With PET-OMat-S (machine-learned potential), we obtain for the (11-20) surface of Si3C in R3m (6.6 Å film) a surface energy γ of 0.92 J/m2. Calculations on a (101)-oriented surface of Cr2BaAs2 in I4/mmm, no. 139 (film 7.6 angstroms in thickness) with r²SCAN (remark: not the ground state; doubtful: it includes the strain energy of another functional's geometry) yield a surface energy γ of 1.16 J/m2. Calculations on a (100)-oriented surface of CuNiCo in I4mm, no. 107 (film 6.2 angstroms in thickness) with MACE-MPA-0 (machine-learned potential) yield a surface energy γ of 2.15 J/m2. With r²SCAN, we obtain for a (010)-oriented surface of Bi2Sb2STe5 in Cm, no. 8 (film 8.5 angstroms in thickness) (remark: doubtful: it includes the strain energy of another functional's geometry) a surface energy γ of 0.21 J/m2.